Simulation summary

elemental silicon-I, pair made of F in an interstitial position and a Si vacancy, spin magnetic moments of 0 and 1 μB in charge states +1 and 0, respectively; HSE06 hybrid DFT; E(+/0) - E_VBM: 0.37 eV; E_CBM - E(+/0): 0.77 eV
acetone adsorbed on W(110), with half a layer of O in threefold hollows (2×1), adsorbed as the whole molecule, 0.88 per square nanometre; r2SCAN+rVV10; length of the shortest adsorbate-to-surface O-W bond: 2.19 angstrom; largest-magnitude change in C-O bond length on adsorption (signed): 0.050 angstrom; largest change in C-C bond length on adsorption: -0.033 angstrom
reaction Ru(chd)(CO)3* → Ru(chd)(CO)2* + CO* on Ru(0001) precovered with 5.0 O per nm², 1.59 nm² cell, chd: 1,3-cyclohexadiene; rev-vdW-DF2; breaking Ru-C bond distance at the TS: 2.75 angstrom; imaginary frequency of the transition state (magnitude, rigid slab): 60 1/cm; total net Bader charge of the adsorbed species in the TS geometry: -0.87 e; E_ZPE(TS) − E_ZPE(IS): -0.01 eV
copper [Fm3̄m, cubic], iron replacing copper at the intrinsic stacking fault on the (111) plane; RPBE on r2SCAN geometries (remark: not checked against measurements); segregation energy at the site closest to the fault plane (negative = bound): 0.047 eV; segregation energy at the lowest-energy site near the fault (negative = bound): -0.002 eV
Co-doped monoclinic Hf₀.₅Zr₀.₅O₂ (P21/c) with Co on 6.25% of cation sites and charge-compensating vacancies on 3.12% of O sites, relaxed lattice parameters and positions (zero stress), one Hf₁₅Zr₁₅Co₂O₆₂ SQS, no configurational averaging; DFT-LDA (remark: not checked against measurements; the gap is narrow, which makes responses unsure); mean optical dielectric constant: 5.26
bare, unpassivated amorphous InGaZnO₄, N atom (bonded to 2 C and Sn, and to In of the surface) of intact adsorbed Sn(NMe2)4, coverage = 0.86/nm2; PBEsol ΔSCF on r2SCAN+rVV10 geometries (remark: not checked against measurements; one small patch, and a learned potential made the glass); nitrogen 1s binding energy minus that of nitrogen bonded to 2 carbon atoms and one tin atom in gaseous Sn(NMe2)4: 0.54 eV
beta-trisilicon tetranitride, pair made of a N vacancy defect and a B-on-Si substitution, charge +1, spin 1/2, on the N site with 3 Si at a mean 1.73 Å, about Cs symmetry, nucleus: N with 3 Si at 1.70 to 1.76 Å, 1.7 Å from the atom with the most spin, mean of 2 alike; PBEsol on HSE06 geometries (remark: this charge is never the stable one); ¹⁴N Fermi contact hyperfine constant: 5.68 MHz; dipolar hyperfine coupling T of ¹⁴N (A∥ = A_iso + 2T): 1.44 MHz; C_Q(¹⁴N): -2.13 MHz; Voronoi spin population of the atom: 0.027 electrons
SiH2CH2CHCH2 adsorbed on Si-terminated IrSi(011) (axes b < a < c); rev-vdW-DF2 (remark: this method missed its lab check); ΔE_form with CH₄, SiH₄ and H₂ gases as the energy reference: 0.59 eV
a free-standing (001) film of 5 cation layers cut from polar orthorhombic (Pca21) HfO2, polar axis c, bare, faces named by its polarization as cut; one-shot HSE06 on r2SCAN+rVV10 orbitals and geometries (remark: not checked against measurements); energy of the parent bulk crystal relative to the bulk monoclinic (P21/c) phase: 71.9 meV per cation
the gas-phase dissociative ionization e⁻ + Ge(O)Me2 → Ge(O)Me⁺ + CH3 + 2 e⁻; CCSD(T)//ωB97X-D3(BJ) (remark: not checked against measurements); thermochemical reaction threshold ΔE(0 K): 10.88 eV
amorphous In-Ga-Zn-O (In:Ga:Zn = 3:1:2), In atom (bonded to 6 O; 2.59 Å from the defect) at an O vacancy holding one H (charge +1; as H on metal; the missing O was bonded to 3 In and 1 Zn; nearest metals Zn at 1.8 Å, In at 2.1 Å, In at 2.5 Å, In at 2.6 Å and Zn at 3.6 Å); LAK on r2SCAN geometries (remark: such values missed their lab check, which had only other elements; a learned potential made the glass); indium-115 quadrupolar coupling C_Q: -208 MHz
MgO [Fm-3m], Hf on Mg's site, in its lowest form at each charge; r2SCAN meta-GGA (remark: not checked against measurements); isotropic elastic dipole in charge state +2 with the Fermi level at the VBM (positive for lattice expansion): 10.3 eV
bixbyite In2O3 [Ia-3], Ti on In's site next to a vacancy of In, charge -1, spin 1/2, on the In site with 6 O at a mean 2.18 Å and the In site with 6 O at a mean 2.19 Å, about C1 symmetry, nucleus: Ti with 6 O at 1.82 to 2.22 Å, part of the defect, 5.28 Å from the atom with the most spin; HSE06 hybrid DFT (remark: not checked against measurements; this charge is never the stable one); quadrupole coupling constant eQV_zz/h for titanium-47: -30.5 MHz; asymmetry parameter η: 0.77
m-ZrO₂(1̄11), initially bare, θ(HCl) = 3.0 nm⁻², removal of one surface atom as H2O(g), A = 1.33 nm² per surface cell; RPBE//r2SCAN+rVV10 (remark: not checked against measurements; an upper bound); ΔE_rem (minimum over sites found, any ligands supplied by the surface): 1.05 eV
zinc-blende indium monophosphide [F4̄3m, cubic], In vacancy, defects of charge -3 at 1×10²⁰ cm⁻³, 300 K, single-mode relaxation time approximation, no scattering by free electrons or holes; HSE06 (partly with r2SCAN force constants) + T-matrix and Boltzmann transport (remark: the same calculation in r2SCAN missed its lab check on dopants that give free carriers; the defect's scattering is probably a little low; the change in the bonds probably reaches beyond the atoms calculated; from a small supercell, whose images affect the defect strongly; a lower structure may have been missed; this charge state may not be the stable one); frequency up to which the spectral thermal conductivity integrates to 50% of κ_lat: 0.76 THz; cutoff phonon mean free path for 50% accumulation of κ_lat: 700 nm
O_i in a-In-Zn-O (In:Zn = 1:5), where at net charge 0 the defect is a peroxide dumbbell, its two O ends bound to Zn at 1.99/2.01/2.30 Å and 1.96/2.05 Å respectively; HSE06 hybrid DFT (remark: a learned potential made the glass; not checked against measurements, and a related check on crystals missed; one site in one model); E(0/2-) - E_VBM: 1.59 eV